## Zn₃CdO₂SeS in P1, #1
GGA-PBEsol results
volume: 17 Å³ per atom